* CdMg2Se2Te [Cm, #8], Hg_Cd, 1 in 6: r2SCAN meta-GGA unit-cell parameter a 7.525 Å, lattice parameter b 13.13 Å, lattice parameter c 7.092 Å, mean distance between the dopant and its 4 nearest neighbours 2.773 Å, relative change in mean atomic volume 0.114 %
* ZrSnS4 [P1], Ga substituting for Sn (site 1 of 2), 1 in 4: r²SCAN+D3(BJ) unit-cell parameter a 3.627 Å, lattice parameter b 6.442 Å, lattice parameter c 12.18 Å, mean distance between the dopant and its 6 nearest neighbours 2.554 Å, relative change in mean atomic volume -2.447 %
* CuTa2W, (110) slab, about 9 Å thick: GGA-PBEsol unit-cell parameter a 4.580 Å, lattice parameter b 5.970 Å, nearest-neighbor distance averaged over all atoms 2.667 Å, thickness d from the bottommost to the topmost atom 6.837 Å
* SSn [P21/m, #11], P_S, 1 in 16: r²SCAN+rVV10 unit-cell parameter a 4.358 Å, lattice parameter b 3.930 Å, lattice parameter c 5.918 Å, mean distance between the dopant and its 3 nearest neighbours 2.636 Å, relative change in mean atomic volume -0.569 %
* BCePt3 [Pm-3m, #221]: GGA-PBEsol unit-cell parameter a 4.333 Å, ρ 15.02 g/cm^3, nearest-neighbor distance averaged over all atoms 2.346 Å, avg. distance from Pt to its 2 NNs 2.167 Å
* Eu2Hf2O7 pyrochlore, S_O (next to 4 Eu), 1 in 28: GGA-PBEsol unit-cell parameter a 10.61 Å, mean distance between the dopant and its 4 nearest neighbours 2.497 Å, relative change in mean atomic volume 2.646 %
* CuNiRu2 [P2/m, #10]: GGA-PBEsol unit-cell parameter a 4.466 Å, lattice parameter b 2.595 Å, lattice parameter c 4.509 Å
* PdSeTe [P21/m, #11]: r2SCAN meta-GGA unit-cell parameter a 5.116 Å, lattice parameter b 3.924 Å, lattice parameter c 6.794 Å, ρ 7.628 g/cm^3, nearest-neighbor distance averaged over all atoms 2.602 Å, conventional-cell β 92.40 °
* Hf2N6Sc3Zr [C2/m, #12]: r2SCAN meta-GGA unit-cell parameter a 5.537 Å, lattice parameter b 9.589 Å, lattice parameter c 5.538 Å
* CuK2N6O12Pb [Fmmm, #69]: GGA-PBEsol unit-cell parameter a 10.61 Å, lattice parameter b 10.61 Å, lattice parameter c 10.62 Å [expt.: a = 10.75, c = 10.5 Å (β, 275 K, pseudotetragonal Fmmm cell, incommensurate structure, on the paper's own axes)]
* Co5FeNi12 [Cmmm, #65]: r2SCAN meta-GGA unit-cell parameter a 10.45 Å, lattice parameter b 10.56 Å, lattice parameter c 3.460 Å, ρ 9.168 g/cm^3, nearest-neighbor distance averaged over all atoms 2.449 Å, min. internuclear distance 2.431 Å
* BiC3Ti4 [P63/mmc, #194], Hf_Ti (6-fold site), 12.5% Hf: r2SCAN meta-GGA unit-cell parameter a 3.202 Å, lattice parameter c 23.83 Å, mean distance between the dopant and its 6 nearest neighbours 2.311 Å, relative change in mean atomic volume 2.430 %
* delafossite AgAlO2 [R-3m], Li substituting for Al, 1 in 16: r2SCAN meta-GGA unit-cell parameter a 2.889 Å, lattice parameter c 18.23 Å, mean distance between the dopant and its 6 nearest neighbours 2.065 Å, relative change in mean atomic volume -0.209 %
* alpha-O2Te, Cr_Te, 1 in 8: HSE06 hybrid DFT unit-cell parameter a 4.907 Å, lattice parameter c 7.708 Å, mean distance between the dopant and its 4 nearest neighbours 1.771 Å, relative change in mean atomic volume 0.340 %
* Cd3ZnSeTe3 [Pmm2]: r2SCAN meta-GGA unit-cell parameter a 4.473 Å, lattice parameter b 8.954 Å, lattice parameter c 6.362 Å
* Hf3O8Si [P-43m, #215], Sb_Si, 1 in 4: HSE06 hybrid DFT unit-cell parameter a 5.037 Å, mean distance between the dopant and its 4 nearest neighbours 2.003 Å, relative change in mean atomic volume 2.434 %